DFT results

Bi4Te5S (space group #166), temperature: 700, phases: crystal
functional: r2SCAN+rVV10
AIMD crystal volume at 700 K: 34.60 Å3/atom